crystal, space group, functional, remark, result, lab value
NiCu2, I4/mmm, LDA (VWN), -, calculated band gap 0.00 eV, -
Cs4K3RbTe4, P-43m, r2SCAN meta-GGA, -, mean electron effective mass 0.33 m_e, -
akimotoite (MgSiO3), R-3, N12-SX, -, calculated smallest direct gap 8.815 eV, "MgSiO3 (enstatite, Pbca): band gap = 8.8 eV (300 K, normal-incidence specular reflectance)"
ZrVS4, Cm, r2SCAN+D3(BJ), -, calculated band gap 0.00 eV, -
Sn3MgO4, Amm2, GLLB-SC, -, calculated smallest direct gap 3.242 eV, -
Cs2TiF6, P-3m1, r2SCAN meta-GGA, doubtful: two programs disagree under PBEsol; without LO-TO splitting, highest zone-center phonon frequency 589 cm-1, -
Ga2AlAs3, C2221, AM05, doubtful: it includes the strain energy of another functional's geometry, formation energy -0.35 eV/atom, -
V2PdC, R3m, DFT-LDA, -, density of states within about 0.2 eV of the Fermi level 0.891 states/eV per atom; mean Fermi velocity 2.475 10⁵ m/s, -